Compound & System & Functional & Remark & Result \\
\hline
a free-standing (110) film of 18 cation layers cut from anatase (I41/amd) TiO2 & bare & HSE06 on r²SCAN+rVV10 geometries & not checked against measurements; the k-mesh can miss a band edge & electron affinity (from the bulk band edge, mean of both faces) 4.36 eV \\
isolated slab with 16 metal-atom layers built from bulk P21/c HfO$_{2}$ in the (110) orientation & bare & one-shot HSE06 on r²SCAN+rVV10 orbitals and geometries & not checked against measurements; the k-mesh can miss a band edge & electron affinity (from the bulk band edge, mean of both faces) 1.19 eV \\
free-standing Hf$_{0.5}$Zr$_{0.5}$O$_{2}$ slab (parent phase: antipolar orthorhombic Pbca, orientation: (010), cation layers: 6) & indexed on a 10.0 × 5.2 × 5.1 Å cell, Hf and Zr in alternate planes, at +3% biaxial strain, bare & r²SCAN+rVV10 & not checked against measurements; it may have no barrier to the lower form; only metastable; the k-mesh can miss a band edge & electron affinity (from the bulk band edge, face with the higher vacuum level) 4.52 eV; electron affinity (from the bulk band edge, face with the lower vacuum level) 4.11 eV \\
a free-standing (010) film of 6 cation layers cut from polar orthorhombic (Pca21) ZrO2 & polar axis c, with 1 × (O replaced by 2 Cl) on each face per 27 Å² cell & HSE06 on r²SCAN+rVV10 geometries & not checked against measurements; the k-mesh can miss a band edge & electron affinity (from the bulk band edge, mean of both faces) 4.18 eV \\